DFT results

- Ca2MgPt4Ga3 (P-4m2): r2SCAN states at the Fermi level per eV per atom of its element (Ca 3d) 0.31, states at the Fermi level per eV per atom of its element (Pt 5d) 0.17, states at the Fermi level per eV per atom of its element (Ga 4s) 0.070, states at the Fermi level per eV per atom of its element (Ga 4p) 0.44
- Cr3FeAs4 (P2/m): r2SCAN states at the Fermi level per eV per atom of its element (Cr 3d) 0.28, states at the Fermi level per eV per atom of its element (Fe 3d) 0.46, states at the Fermi level per eV per atom of its element (As 4s) 0.015, states at the Fermi level per eV per atom of its element (As 4p) 0.20
- Cu3Au4Al2 (C2/m): r2SCAN states at the Fermi level per eV per atom of its element (Cu 3d) 0.089, states at the Fermi level per eV per atom of its element (Au 5d) 0.080, states at the Fermi level per eV per atom of its element (Al 3p) 0.34
- V5Ru6Ge (P2/m): r2SCAN states at the Fermi level per eV per atom of its element (V 3d) 0.72, states at the Fermi level per eV per atom of its element (Ru 4d) 0.33, states at the Fermi level per eV per atom of its element (Ge 4s) 0.024, states at the Fermi level per eV per atom of its element (Ge 4p) 0.097